{"compound": "monoclinic VMo2NbS8", "space_group": "Cm", "system": "neutral hydrogen interstitial, 24-atom supercell", "method": "vdW-DF-C09", "density of states within about 0.4 eV of the Fermi level [states/eV per atom]": 0.429}